Calculated properties

r²SCAN predicts that a Zn atom (bonded to 3 O; 3.19 Å from the defect) at interstitial H (charge +1; as a hydroxyl; nearest metals In at 2.5 Å, Ga at 2.7 Å, In at 2.7 Å, In at 2.8 Å and In at 3.1 Å) in amorphous oxide with a metal composition of In:Ga:Zn = 2:1:1 (remark: such values missed their lab check; a learned potential made the glass) has a C_Q(⁶⁷Zn) of 56.3 MHz and an electric field gradient asymmetry parameter of 0.37.

r²SCAN predicts that a Zn atom (neighbours O at 1.89, 1.95, 1.97 and 2.03 Å; nearest metal Ga at 2.88 Å; 3.46 Å from the defect) at an O vacancy (charge +2; the missing O was bonded to 2 Ga and 1 Zn; nearest metals Ga at 2.2 Å, Zn at 2.3 Å, Ga at 2.6 Å, Zn at 3.0 Å and Ga at 3.3 Å) in low-density a-InGaZnO4 (ρ = 5.24 g/cm³) (remark: such values missed their lab check; a learned potential made the glass; the structure isn't a minimum in HSE06; includes a lasting rearrangement of the glass) has a C_Q(⁶⁷Zn) of 20.4 MHz and an electric field gradient asymmetry parameter of 0.78.

r²SCAN with semicore states predicts that a Zn atom (bonded to 4 O at 1.88 to 2.12 Å) in amorphous gallium-zinc oxide (1:5 Ga:Zn) (pristine structure from quench run 2) (remark: such values missed their lab check; a learned potential made the glass; the sign means little, as η is near 1) has a C_Q(⁶⁷Zn) of -33.0 MHz.

r²SCAN gives a Zn atom (bonded to 4 O; 3.08 Å from the defect) at an O vacancy holding two H (charge 0; as two H on metals; the missing O was bonded to 3 In; nearest metals In at 2.0 Å, In at 2.3 Å, In at 2.8 Å, Zn at 3.5 Å and Zn at 3.6 Å) in amorphous indium-zinc oxide (1:5 In:Zn) (remark: such values missed their lab check; a learned potential made the glass) a C_Q(⁶⁷Zn) of 27.8 MHz and an electric field gradient asymmetry parameter of 0.43.

LAK on r²SCAN geometries predicts that a Zn atom (bonded to 3 O; to 4 O without the defect; 2.28 Å from the defect) at an O vacancy holding one H (charge -1; as H on metal; the missing O was bonded to 1 In and 3 Zn; nearest metals In at 1.9 Å, Zn at 1.9 Å, Zn at 2.3 Å, Zn at 2.4 Å and Zn at 3.6 Å) in amorphous In-Zn oxide (In:Zn = 1:2) (remark: such values missed their lab check; a learned potential made the glass; it may ionize in a larger cell; metals trap two of the electrons, and in HSE06 such forms are almost never as stable as charge +1) has a C_Q(⁶⁷Zn) of 21.8 MHz.

r²SCAN gives a Zn atom (bonded to 5 O at 1.94 to 2.24 Å) in amorphous oxide with a metal composition of In:Ga:Zn = 2:1:2 (pristine structure from quench run 3) (remark: such values missed their lab check; a learned potential made the glass) a C_Q(⁶⁷Zn) of -11.7 MHz and an electric field gradient asymmetry parameter of 0.89.

HSE06 on r²SCAN geometries predicts that a Zn atom (bonded to 4 O and 1 H; to 4 O without the defect; 2.14 Å from the defect) at an O vacancy holding one H (charge -1; as H on metal; the missing O was bonded to 1 In and 3 Zn; nearest metals Zn at 1.5 Å, Zn at 1.8 Å, In at 2.0 Å, Zn at 2.5 Å and Zn at 3.1 Å) in amorphous indium-zinc oxide (1:3 In:Zn) (remark: such values missed their lab check; a learned potential made the glass; it may ionize in a larger cell; metals trap two of the electrons, and in HSE06 such forms are almost never as stable as charge +1) has a C_Q(⁶⁷Zn) of 24.2 MHz.

HSE06 on r²SCAN geometries predicts that a Zn atom (with a share of the trapped electrons; neighbours O at 2.03, 2.03 and 2.05 Å; nearest metal Zn at 2.49 Å; 2.82 Å from the defect) at an O vacancy holding one H (charge -1; as H on metal; the missing O was bonded to 1 In and 2 Zn; nearest metals Zn at 1.8 Å, In at 2.1 Å, Zn at 2.8 Å, Zn at 2.8 Å and Zn at 3.0 Å) in amorphous In-Ga-Zn oxide (In:Ga:Zn = 1:3:6) (remark: such values missed their lab check; a learned potential made the glass; it may ionize in a larger cell; metals trap two of the electrons, and in HSE06 such forms are almost never as stable as charge +1; the sign means little, as η is near 1) has a C_Q(⁶⁷Zn) of -12.1 MHz and an electric field gradient asymmetry parameter of 0.86.